Computed values

h-BN [P63/mmc], O_N, at the measured lattice, charge +1, atom: B with 2 N at 1.41 Å and 1 O at 1.49 Å, 1.5 Å from the defect by r2SCAN ΔSCF (remark: such values missed their lab check, which had only other elements) → B 1s core-level shift relative to the perfect crystal 2.54 eV, B 1s BE shift due to initial-state effects, relative to the perfect lattice 2.50 eV, core-hole screening component of the boron 1s XPS chemical shift vs. the defect-free crystal 0.04 eV